alpha-Al₂O₃(0001) bearing 5.1 terminal F/nm² and 5.1 bridging F/nm² after fluorination, etch step *AlF + *O + HF(g) → *AlF-F + *O-H (HF splitting its H-F bond), at a site with one Al that starts bonded to O at 1.78, O at 1.80, O at 1.88, O at 1.92, O at 1.97 and F at 1.89 Å, 1.37 nm² cell; HSE06-D3(BJ)//r2SCAN+rVV10 (remark: not checked against measurements); E_ads of the reactant (negative if bound): -0.74 eV
HfO₂ (Pca2₁, no. 29), V_{O}–F_{O} pair, charge 0, spin 1/2, on the O site with 3 Hf at a mean 2.10 Å and the O site with 4 Hf at a mean 2.18 Å, about C1 symmetry, nucleus: Hf with 5 O at 2.05 to 2.33 Å and 1 F at 2.33 Å, with the most spin; HSE (remark: hardly checked against measurements for such a metal; the electron may be partly the host's own; the orbital term is left out, and may be large; the isotropic part lacks core polarization); ¹⁷⁷Hf HFC principal value A_ii (lowest in magnitude): 1.29 MHz; intermediate-magnitude principal value of the ¹⁷⁷Hf hyperfine tensor: -7.39 MHz; ¹⁷⁷Hf HFC principal value A_ii (greatest in magnitude): -17.3 MHz
GaN, Hᵢ–Mn_{Ga} pair, charge 0, spin 5/2, about C3v symmetry, nucleus: Ga with 4 N at 1.90 to 1.96 Å, 3.28 Å from the atom with the most spin, mean of 6 alike; DD-PBE0 on HSE06 geometries; nuclear quadrupole coupling constant (NQCC) of gallium-69: -9.96 MHz; ∫(ρ↑ − ρ↓) dV over the atom's Voronoi cell: 0.011 electrons
bare CoSi2(111), ending in a Si-Co-Si trilayer, W atom (bonded to 5 Cl, and to Co and 2 Si of the surface) of intact adsorbed WCl5, coverage 0.91 per nm²; PBEsol ΔSCF on r2SCAN+rVV10 geometries (remark: not checked against measurements; may be in another magnetic state; at best metastable, as a reacted form is lower; less sure for a transition metal in a compound); E_B(W 4f7/2) + Φ(adsorbate-free surface) − E_B(W 4f7/2 of W bonded to 6 F in gas-phase WF₆): -7.96 eV
H-covered AlN(000-1), reaction GaCH3(g) → GaCH3* (adsorption of a growth species), H on three top atoms in four, 1.00 nm² cell; HSE06-D3(BJ)//r2SCAN+rVV10 (remark: not checked against measurements); energy of the adsorbed system relative to the separated surface and adsorbate: -1.37 eV
initially bare anatase TiO2(001), after replacing 3.1 O per nm² by 2 Br each, 1.28 nm² cell; rev-vdW-DF2//r2SCAN+rVV10 (remark: a rebuilt layer, which a real surface needn't reach; the starting surface has a lower form); modification-induced vacuum level shift, measured against the potential deep inside the slab: 1.03 eV
non-crystalline Ga-Zn oxide of metal composition Ga:Zn = 1:2, O atom (bonded to 4 Zn; 2.81 Å from the defect) at an O vacancy (charge +2; the missing O was bonded to 2 Ga and 2 Zn; nearest metals Zn at 2.1 Å, Ga at 2.2 Å, Ga at 2.5 Å, Zn at 2.6 Å and Zn at 3.1 Å); r²SCAN (remark: not checked against measurements; a learned potential made the glass; includes a lasting rearrangement of the glass; without the cell's charged background, about 0.2 eV higher per unit of positive charge; with the core hole its sign may differ); O 1s binding energy shift without final-state effects, relative to the O average in the defect-free film: 0.60 eV; initial-state O 1s core-level binding energy shift relative to the same atom in the defect-free structure: 0.49 eV
a 4-atom Mn cluster on Ru(0001), with a full layer of H in fcc hollows, unreacted with the surface; GGA-PBEsol (remark: the same calculation in r2SCAN+rVV10 missed its lab check; a larger cell may hold a lower, longer shape; rests on an intact structure that is metastable against reacting with the surface); energy of the heaped or upright form relative to the flat-lying form: 0.74 eV